DFT results

Q: What does EAM (force field) give for FePd8 in I4/mmm, No. 139?
A: The elastic constant C44 is 77.92 GPa, the Poisson's ratio (Hill average) is 0.375, the longitudinal speed of sound in a polycrystal is 4.817 km/s, the transverse speed of sound in a polycrystal is 2.155 km/s and the elastic Debye temperature is 297.5 K.